MoF₄ (space group P1); r²SCAN+U+rVV10 shifted to the HSE06 gap; refractive index extrapolated to infinite wavelength 1.74; optical dielectric constant 3.02; index of refraction at 589 nm 1.77; double refraction at long wavelengths 0.059; birefringence value (Δn) at λ = 589 nm 0.068; Abbe number 31